Simulation summary

formula  space group  case  theory  remark  formation energy [eV/atom]
CuRbSe  P6₃/mmc  -  r2SCAN meta-GGA  -  -0.79
Pt₂TiZrSi₂  P4̄m2  -  DFT (PBEsol)  -  -1.01
PbHf₃O  Cmcm  -  AM05  doubtful: it includes the strain energy of another functional's geometry  -1.00
FePdSe4  P21/c  -  HSE06 hybrid DFT  -  -0.20
Fe₃MnSi₄  R3  -  DFT (PBEsol)  -  -0.59
CdHg2Te3  P-3m1  -  mBEEF  -  -0.12
V₂Ti₄W₂Ta  C2/m  -  DFT (PBEsol)  -  0.01
TaWSSe₃  C2/m  -  rev-vdW-DF2  -  -0.76
Ca4As2ClI  R3m  R3m order with 10% unlike pairs  DFT (PBEsol)  -  -1.34
CoMg₂Ca  Cmcm  -  SevenNet-l3i5 (machine-learned potential)  -  0.05
AlAg₃Pd₄  I4/mmm  -  MACE-MPA-0 (machine-learned potential)  -  -0.31
ZrSc₂O  P6₃/mmc  -  r2SCAN meta-GGA  -  -1.61
ZnLi₂SiS₂Te₂  C2  -  SG4  -  -0.67
Ge5S4Se6  P3m1  -  rev-vdW-DF2  -  -0.19
NiMnS₂O₈  P3̄m1  -  HSE06 hybrid DFT  -  -1.52
Sc₈AsP₅Se₂  Immm  -  SevenNet-l3i5 (machine-learned potential)  -  -1.56